Calculated properties

compound & case & functional & electron affinity [eV] \\
\hline
Ba$_2$MgF$_6$ & (100) film, about 8 Å thick (on the ordered crystal's own axes), with Cl for the outermost F & r2SCAN & 1.53 \\